| Crystal | Space group | Method | Result |
|---|---|---|---|
| OsTeSe | P2₁3 | r2SCAN+rVV10 | volume 20 Å³/atom |
| Rb2CuNbTe4 | Fddd | r2SCAN+rVV10 | bulk modulus B 18 GPa |